First-principles data

α-cristobalite SiO₂(101) surface with 4.9 single silanol groups per nm², band of the O-H stretch of weakly hydrogen-bonded OH bonded to Si (the higher in wavenumber of 2 such; 2 modes per cell) at the reacting site before the step O-H* + SiMe3(NC4H8) → O-SiMe2(NC4H8)* + CH4, 1.6 nm² supercell by rev-vdW-DF2 (remark: such values missed their lab check in r2SCAN+rVV10) => intensity-weighted average harmonic wavenumber 3622 1/cm